DFT results

[RPBE] near-interface Si dangling bond backed by three Si, HfSiO4 on Si(001), 0.6 Å into the Si from interface 1, the upper (001) face of Si against HfSiO4, total charge 0, reaction: among the atoms of Si• + HCl, a step that breaks Cl-H and forms Si-H (remark: one path at one site in one model; a more direct path may be much lower; not checked against measurements): energy of the transition state with respect to the neutral dangling bond plus free HCl = 1.34 eV
[HSE06] unsaturated bond on a Ga atom bonded to three N atoms, close to the interface of SiO2 on the polar faces of GaN, 0.7 Å into the GaN from interface 1, the Ga face, (0001), of GaN against SiO2, total charge 0, reaction: Ga• + HCl → Ga-Cl + H (remark: one path at one site in one model; the released atom ends up bonded, not free; an end point may not be fully relaxed; more than one step, with one saddle converged; not checked against measurements): energy of the transition state with respect to the neutral dangling bond plus free HCl = 1.60 eV